VMnGa (space group I4mm) | DFT-PBEsol (remark: without LO-TO splitting) | highest zone-center phonon 348 cm-1
Sn2In3Pd4 (space group C2/m) | PET-OMat-S (machine-learned potential) (remark: without LO-TO splitting) | highest zone-center phonon 193 cm-1
Cr8Sn (space group I4/mmm) | PET-OMat-S (machine-learned potential) (remark: without LO-TO splitting) | highest zone-center phonon 315 cm-1
Pd6CuCr (space group P4/mmm) | MACE-MPA-0 (machine-learned potential) (remark: not the ground state; without LO-TO splitting) | highest zone-center phonon 202 cm-1